{"compound": "AgYMg4", "space_group": "Pmma, no. 51", "method": "optPBE-vdW", "DOS within ~0.4 eV of E_F [states/eV per atom]": 0.513}
{"compound": "AlMn8Ti3", "space_group": "P3m1, no. 156", "method": "MS-B86bl", "DOS within ~0.4 eV of E_F [states/eV per atom]": 1.075}
{"compound": "Al3Zr5", "space_group": "I4/mcm, no. 140", "method": "HSE06", "DOS within ~0.4 eV of E_F [states/eV per atom]": 0.860}
{"compound": "ZrHf4C2N3", "space_group": "I4mm, no. 107", "method": "HSE06", "DOS within ~0.4 eV of E_F [states/eV per atom]": 0.211}
{"compound": "Sr2PtNiO6", "space_group": "R-3", "system": "Ba substituting for Sr, 1 in 6", "method": "PBEsol", "DOS within ~0.4 eV of E_F [states/eV per atom]": 0.699, "electron spin polarization in an energy window around E_F [%]": -15.37, "net spin magnetization integrated over the cell [μ_B]": 3.554, "largest atomic spin magnetic moment [μ_B]": 1.472}
{"compound": "In4RhIr3", "space_group": "I4/mmm, no. 139", "system": "neutral iridium-on-indium antisite defect, calculated in a cell of 32 atoms", "method": "HSE06", "DOS within ~0.4 eV of E_F [states/eV per atom]": 0.398}
{"compound": "Ti5Te4", "space_group": "I4/m", "system": "Ga substituting for Ti (12-fold site), 1 in 15", "method": "TPSS", "DOS within ~0.4 eV of E_F [states/eV per atom]": 0.816}
{"compound": "Ni3RuLa2Si4", "space_group": "P-4m2, no. 115", "system": "copper substitutional on nickel (4-fold site), 8.33% Cu-doped", "method": "PBEsol", "DOS within ~0.4 eV of E_F [states/eV per atom]": 0.522}
{"compound": "Ir3Si", "space_group": "I4/mcm, no. 140", "system": "rhodium substitutional on iridium (13-fold site), 1 in every 24 substituted", "method": "r²SCAN+SOC", "DOS within ~0.4 eV of E_F [states/eV per atom]": 0.559}
{"compound": "Ni4CoFeS8", "space_group": "I-4m2, no. 119", "method": "OFR2", "DOS within ~0.4 eV of E_F [states/eV per atom]": 0.535}
{"compound": "WC-type MoN", "space_group": "P-6m2", "system": "Zn substituting for Mo, 12.5% Zn", "method": "HSE06", "DOS within ~0.4 eV of E_F [states/eV per atom]": 0.315}
{"compound": "Ru6Hf2C", "space_group": "Fm-3m, no. 225", "system": "boron substitutional on carbon, 1 in every 4 substituted", "method": "r²SCAN+SOC", "DOS within ~0.4 eV of E_F [states/eV per atom]": 0.954}
{"compound": "InAg2La5", "space_group": "I4/mcm, no. 140", "system": "neutral silver-on-lanthanum antisite defect (14-fold site), calculated in a cell of 32 atoms", "method": "LDA", "DOS within ~0.4 eV of E_F [states/eV per atom]": 1.264}
{"compound": "Ni2MoSi2", "space_group": "P4/mbm, no. 127", "system": "zinc substitutional on silicon, 1 in every 12 substituted", "method": "r2SCAN", "DOS within ~0.4 eV of E_F [states/eV per atom]": 0.431}
{"compound": "Ti4SiN2", "space_group": "Cmcm, no. 63", "system": "neutral titanium-on-silicon antisite defect, calculated in a cell of 42 atoms", "method": "HSE06", "DOS within ~0.4 eV of E_F [states/eV per atom]": 0.403}
{"compound": "Pt3Au", "space_group": "R-3m", "system": "neutral C interstitial, 36-atom cell", "method": "HSE06", "DOS within ~0.4 eV of E_F [states/eV per atom]": 0.761}
{"compound": "Pd5Mn2Sb", "space_group": "Pbam, no. 55", "system": "neutral antimony vacancy, calculated in a cell of 32 atoms", "method": "PBEsol", "DOS within ~0.4 eV of E_F [states/eV per atom]": 0.357, "net spin magnetization integrated over the cell [μ_B]": 0.000, "largest atomic spin magnetic moment [μ_B]": 4.087}
{"compound": "NbVI6", "space_group": "P-31m", "system": "neutral Ar interstitial, 24-atom cell", "method": "rVV10", "remark": "doubtful: the moment doesn't fit the electron count, so bands are partly filled on this k-mesh", "DOS within ~0.4 eV of E_F [states/eV per atom]": 0.636, "electron spin polarization in an energy window around E_F [%]": 62.22, "net spin magnetization integrated over the cell [μ_B]": 8.797, "largest atomic spin magnetic moment [μ_B]": 2.143}
{"compound": "Ga3InZn4Ca2", "space_group": "P-4m2, no. 115", "method": "PBEsol", "DOS within ~0.4 eV of E_F [states/eV per atom]": 0.337}
{"compound": "Sc5Se4", "space_group": "I4/m, no. 87", "system": "bromine substitutional on selenium, 1 in every 12 substituted", "method": "r²SCAN+SOC", "DOS within ~0.4 eV of E_F [states/eV per atom]": 0.813}
{"compound": "Pd4Zr3Ge2Si2", "space_group": "C2/m, no. 12", "method": "PBEsol", "DOS within ~0.4 eV of E_F [states/eV per atom]": 0.372}
{"compound": "GaPd6Zr", "space_group": "P4/mmm, no. 123", "system": "silver substitutional on palladium (next to 2 Ga, 8 Pd and 2 Zr), 1 in every 24 substituted", "method": "HSE06", "remark": "doubtful", "DOS within ~0.4 eV of E_F [states/eV per atom]": 0.171}
{"compound": "Heusler AlCo2Ta", "system": "nickel substitutional on cobalt, 1 in every 16 substituted", "method": "BEEF-vdW", "DOS within ~0.4 eV of E_F [states/eV per atom]": 0.494, "electron spin polarization in an energy window around E_F [%]": 5.32, "net spin magnetization integrated over the cell [μ_B]": 14.48, "largest atomic spin magnetic moment [μ_B]": 1.042}
{"compound": "InCu4Au", "space_group": "F-43m, no. 216", "method": "vdW-DF3-opt1", "DOS within ~0.4 eV of E_F [states/eV per atom]": 0.330}
{"compound": "MgIr4Zn2Ga", "space_group": "P4/mmm", "method": "r2SCAN", "DOS within ~0.4 eV of E_F [states/eV per atom]": 0.519}
{"compound": "Zn2Au3Ti", "space_group": "P4/mmm, no. 123", "method": "TASK", "DOS within ~0.4 eV of E_F [states/eV per atom]": 0.373, "electron spin polarization in an energy window around E_F [%]": 15.30, "largest atomic spin magnetic moment [μ_B]": 1.042}
{"compound": "Co6PdMn", "space_group": "P-6m2, no. 187", "method": "OFR2", "DOS within ~0.4 eV of E_F [states/eV per atom]": 1.049, "electron spin polarization in an energy window around E_F [%]": -60.21, "largest atomic spin magnetic moment [μ_B]": 3.289}
{"compound": "Bi2Ta3S6", "space_group": "P63/mcm, no. 193", "system": "neutral sulfur-on-bismuth antisite defect, calculated in a cell of 44 atoms", "method": "PBEsol", "DOS within ~0.4 eV of E_F [states/eV per atom]": 0.330}
{"compound": "CoCrGe", "space_group": "P63/mmc, no. 194", "system": "gallium substitutional on germanium, 1 in every 12 substituted", "method": "PBEsol", "DOS within ~0.4 eV of E_F [states/eV per atom]": 1.080, "electron spin polarization in an energy window around E_F [%]": 28.89, "net spin magnetization integrated over the cell [μ_B]": 26.49, "largest atomic spin magnetic moment [μ_B]": 1.645}
{"compound": "TiS", "space_group": "P-6m2, no. 187", "system": "scandium substitutional on titanium, 1 in every 18 substituted", "method": "r²SCAN+rVV10+SOC", "DOS within ~0.4 eV of E_F [states/eV per atom]": 0.383}
{"compound": "L10 IrV", "space_group": "P4/mmm, no. 123", "method": "SG4", "DOS within ~0.4 eV of E_F [states/eV per atom]": 1.061}
{"compound": "AlB2-type TaB2", "space_group": "P6/mmm", "system": "Ca substituting for Ta, 1 in 24", "method": "HSE06", "DOS within ~0.4 eV of E_F [states/eV per atom]": 0.246}